Simulation summary

| formula | symmetry | system | method | remark | ionization energy [eV] |
|---|---|---|---|---|---|
| AgInSTe | R3m | (112̄0) facet, 4.0 Å film | PBE+D3(BJ) | - | 5.83 |
| BiSbSeTe₂ | R3m | 2D slab, 2 layers | DFT-HSE06 | doubtful | 5.20 |